DFT results

compound	space group	case	functional	E_vac − EF [eV]
NdNiGe2 (111)	Cmcm, #63	non-spin-polarized	r²SCAN	4.03
CePd5Ag2	I4/mmm	(112) surface	r2SCAN+rVV10	4.06